Calculated properties

With rev-vdW-DF2, we obtain for subsurface interstitial P under the Si-terminated MnP-type RhSi(011) surface (axes b < a < c, 1.3 P atoms/nm², most stable site 2.15 to 4.3 Å deep) (remark: a whole plane shifted sideways, so it may depend on the slab's size; metastable, as a structure with a displaced host atom lies lower) a vibrational frequency of P in the fixed host (lowest of three modes) of 259 cm⁻¹, a vibrational frequency of P in the fixed host (middle of three modes) of 311 cm⁻¹ and a vibrational frequency of P in the fixed host (highest of three modes) of 422 cm⁻¹.
Calculations on the reaction [C2H5S]* + HfCl4 → Cl* + [C2H5S]HfCl3* at a full inhibitor layer of ethanethiol (bound by EtSH → C2H5S* + ½ H2; 6.1 per nm²), less one molecule per cell, on bare tungsten(110) (1.48 nm² cell, gas at 10 Pa) with transition-state theory on rev-vdW-DF2//r²SCAN+rVV10 (remark: not checked against measurements; from a constrained structure, not a true saddle; the product can fall back, so it assumes a further step that takes 1 s; the separated products may be too high; the top may be a constrained point on the way into the layer; with estimated vibrations) yield a log10 of the net rate per site in s⁻¹, ignoring competing reactions (150 °C) of -4.0, a log10 of the net rate per site in s⁻¹, ignoring competing reactions (250 °C) of -4.4 and a log10 of the net rate per site in s⁻¹, ignoring competing reactions (350 °C) of -5.9.
With LDA on r²SCAN+rVV10 geometries, we obtain for a free-standing (101) film of 16 cation layers cut from polar orthorhombic (Pca21) HfO2 (polar axis c, bare, faces named by its polarization as cut) (remark: not checked against measurements) an energy of the crystal that it was cut from relative to the bulk monoclinic (P21/c) phase of 48.6 meV per cation.
With DD-PBE0 on HSE06 geometries, we obtain for C substituting for Si (CSi) in beta-trisilicon tetranitride (charge +1, spin 1/2, about Cs symmetry, nucleus: Si with 4 N at 1.73 to 1.75 Å, 3.34 Å from the atom with the most spin, mean of 2 alike) a net spin on the atom (in its Voronoi cell) of 0.000 electrons.
Calculations on Si–N bond cleavage in Si(CH2SiH3)(OH)2-NHSiH3 (a cluster model of SiCN) by HF2⁻ in aqueous solution (3 further explicit waters, etchant at 1 mol/L, associative path) with B3LYP-D4/C-PCM (remark: this method missed its lab check; ωB97M-V's Si-N barriers are far below those from measured etch rates) yield a Gibbs energy rise at 25 °C (between the two points that set ωB97M-V's barrier) of 65.7 kJ/mol.
Calculations on the reaction Mo((CH3)3CN)2(N(CH3)2)2* → Mo((CH3)3CN)2(CH3NCH2)(N(CH3)2)* + H* on Mo(110) precovered with 1.1 (CH3)3CN per nm² (1.75 nm² cell) with harmonic transition-state theory on rev-vdW-DF2 (remark: this method missed its lab check on clean surfaces' barriers; may be too fast, as any rise to the separated fragments isn't counted) yield a log10 of the reaction probability per collision from the gas (300 °C, if the layer doesn't block it) of 0.0.
Calculations on CoSi2 (cobalt disilicide) in Fm-3m, No. 225 (fluorite-type structure, under a constant hydrostatic pressure of 4 GPa, in tension along [111], other stresses relaxed, stress and strain counted from the hydrostatic state) with r2SCAN (remark: the structure may change to another form before the highest stress; past the first instability in r2SCAN) yield a transverse strain (along [1-10], at 25% tensile strain) of -5.7 %, a transverse strain (along [1-10], at 27.5% tensile strain) of -6.1 %, a transverse strain (along [1-10], at 30% tensile strain) of -6.5 %, a transverse strain (along [1-10], at 32.5% tensile strain) of -7.0 %, a transverse strain (along [1-10], at 35% tensile strain) of -7.6 % and a transverse strain (along [1-10], at 37.5% tensile strain) of -8.5 %.
Calculations on the band of the Si-Si stretch of SiH2 bonded to two Si (mixed with the Si-Si stretch of SiH3 bonded to Si; motion of the slab's own bonds; one mode per cell) at the reacting site after the step Si2H6(g) → Si2H5* + H* (at the two atoms of one dimer (bare Si and bare Si)) on otherwise H-covered Si(001)-2×1 (2.4 nm² cell) with PBEsol (remark: the product may have lower forms) yield a mean length of the stretching bonds of 2.352 Å.
Calculations on a Ga atom (bonded to 5 O; to 4 O without the defect; 2.47 Å from the defect) at interstitial H (charge +1; as a hydroxyl; nearest metals Ga at 2.3 Å, Ga at 2.5 Å, In at 3.2 Å, Ga at 3.4 Å and In at 3.5 Å) in melt-quenched amorphous InGaZnO4 (quench rate 270 K/ps) with HSE06 on r²SCAN geometries (remark: such values missed their lab check; a learned potential made the glass; includes a lasting rearrangement of the glass) yield a quadrupole coupling C_Q of ⁷¹Ga of 20.5 MHz.
Calculations on the reaction BCl3 → BCl2* + Cl* on dried amorphous SiO2 surface exposing strained Si sites (free OH density 1.4 nm⁻²) (1.45 nm² cell, gas at 10 Pa) with transition-state theory on HSE06-D3(BJ)//r²SCAN+rVV10 (remark: r2SCAN+rVV10 missed its lab check on sticking probabilities; one patch of a glass that a learned potential made; the product can fall back, so it assumes a further step that takes 1 s; the slab has a lower form) yield a log10 of the net rate per site in s⁻¹, ignoring competing reactions (150 °C) of 2.9, a log10 of the net rate per site in s⁻¹, ignoring competing reactions (250 °C) of 2.4, a log10 of the net rate per site in s⁻¹, ignoring competing reactions (350 °C) of 2.1 and a log10 of the net rate per site in s⁻¹, ignoring competing reactions (450 °C) of 1.0.
With PBEsol on r²SCAN geometries, we obtain for vacancy-mediated Na diffusion in NiSi (nickel monosilicide) in Pnma, No. 62 (on Si's site, paired with a vacancy of Si, axes b < a < c) (remark: the same calculation in r2SCAN missed its lab check) an activation energy of diffusion at a fixed vacancy concentration of 1.48 eV.
With detailed balance with unit sticking on optB88-vdW//rev-vdW-DF2, we obtain for AlHI2 adsorbed on the (110) facet of Al3Ti with Al as the terminating layer (remark: the same calculation in rev-vdW-DF2 missed its lab check on binding energies) a log10 of the desorption rate constant in s⁻¹ (200 °C) of -5.9, a log10 of the desorption rate constant in s⁻¹ (300 °C) of -1.9 and a log10 of the desorption rate constant in s⁻¹ (400 °C) of 0.9.
Calculations on a free-standing (112) film of 8 cation layers cut from tetragonal (P42/nmc) ZrO2 (indexed on a 3.6 × 3.6 × 5.2 Å cell, at -3% biaxial strain, bare) with HSE06 on r²SCAN+rVV10 geometries (remark: not checked against measurements; it may have no barrier to the lower form; only metastable; the k-mesh can miss a band edge) yield an electron affinity (from the bulk band edge, mean of both faces) of 2.13 eV.
Calculations on the surface reaction Ir(CH2CHCH2)2* + O* ⟶ Ir(CH2CHCH2)(CH2CHCH)* + OH* on the Ir(111) slab with RPBE//rev-vdW-DF2 (remark: the barrier may be far too high, as the path may not begin at the reactant's lowest pose) yield an activation barrier from the separately adsorbed reactants of 1.22 eV.
With rev-vdW-DF2, we obtain for the decomposition of adsorbed MoCl to Mo and Cl adatoms on the Si-terminated (10-11) face of hexagonal-phase MoSi2 (remark: this method missed its lab check) an activation barrier from the adsorbed reactant of 1.31 eV.
Calculations on nonpolar layered hexagonal GaN with its layers kept flat and 41.7% of its cation sites taken by Sc in unbroken chains along c (stress-free, Ga28Sc20N48 cell) with PBEsol (remark: not checked against measurements) yield an energy relative to the wurtzite phase of 127.7 meV per formula unit.
Calculations on F on O's site in Si2N2O in Cmc21 (in its lowest form at each charge) with HSE06 (remark: not checked against measurements) yield a transition level above valence band (+1/-1) of 3.87 eV, a pressure coefficient of the transition level's height above the valence band (+1/-1) of -9 meV/GPa and a pressure coefficient of the transition level's depth below the conduction band (+1/-1) of 67 meV/GPa.
With scalar-relativistic CCSD(T), we obtain for the Ne + K system (two neutral atoms in free space) (lowest electronic state found, head-on collision, by centre-of-mass energy) (remark: not checked against measurements) a distance of closest approach (at 1000 eV) of 0.3844 Å and a distance of closest approach (at 3000 eV) of 0.234 Å.
With harmonic transition-state theory on optB88-vdW//rev-vdW-DF2, we obtain for dissociation of adsorbed SiCl2OH into SiClOH* and Cl* on Si-terminated t-WSi2(112) (tetragonal) (remark: the same calculation in rev-vdW-DF2 missed its lab check on barriers; the saddle is mainly another motion than the bond's breaking) a log10 of the forward rate constant in s⁻¹ (200 °C) of 9.6, a log10 of the forward rate constant in s⁻¹ (300 °C) of 10.1, a log10 of the forward rate constant in s⁻¹ (400 °C) of 10.5 and a log10 of the backward rate constant in s⁻¹ (300 °C, per site at unit coverages) of 6.9.
Calculations on pseudomorphic gold on iridium (100) with PBEsol (remark: the same calculation in r2SCAN+rVV10 missed its lab check on wetting) yield an energy per atom to add monolayer 1 from the unstrained bulk metal (negative if it wets) of -0.54 eV, an energy per atom to add monolayer 2 from the unstrained bulk metal of 0.01 eV, an energy per atom to add monolayer 3 from the unstrained bulk metal of 0.04 eV, a change in surface energy from the first monolayer, against the bulk metal of -1.19 J/m², a binding energy per atom of the first monolayer against free atoms (positive if bound) of 4.28 eV and an energy per atom to bury the first monolayer under the substrate's top layer of 1.64 eV.
With r2SCAN, we obtain for an O atom (bonded to 1 In, 1 Ga and 1 Zn; 2.87 Å from the defect) at interstitial H (charge -1; as a hydroxyl; nearest metals Zn at 2.2 Å, Zn at 2.3 Å, In at 2.5 Å, Zn at 2.7 Å and Zn at 2.9 Å) in amorphous In-Ga-Zn oxide (In:Ga:Zn = 1:1:4) (remark: such values missed their lab check; a learned potential made the glass; metals trap two of the electrons, and in HSE06 such forms are almost never as stable as charge +1; includes a lasting rearrangement of the glass) a quadrupole coupling C_Q of ¹⁷O of 4.73 MHz and a field-gradient asymmetry η of 0.13.
Calculations on a Rh2 Si1(101) slab in Pnma, No. 62 (outer planes as cut: Rh/Rh/Si/Rh at depths of 0.0/0.2/0.5/0.8 Å, axes: 5.5 × 3.9 × 7.4 Å) with optB88-vdW//rev-vdW-DF2 (remark: not checked against measurements) yield a surface energy (at mid-range chemical potentials) of 2.6 J/m2.
With r2SCAN, we obtain for lead interstitial in amorphous Pd78Cu6Si16 (relaxed from the largest voids, mean over sites) (remark: a learned potential made the glass) a Bader charge of Pb (at rest) of 0.60 e, a Bader volume of Pb (at rest) of 18.4 Å³, a magnetic moment of Pb (at rest) of 0.0 μB and a distance from Pb to its nearest atom (at rest) of 2.71 Å.
Calculations on Pd solute substituting for Rh at the 60° dislocation with Burgers vector 1/2⟨110⟩ in Rh (elemental rhodium) in Fm-3m, No. 225 (Burgers vector 1/2⟨110⟩, line along ⟨110⟩, glide plane (111), one defect per 8.0 Å of line) with r²SCAN on PBEsol geometries (remark: this method missed its lab check in other metals) yield a binding energy to the dislocation (positive if they attract) of 0.24 eV.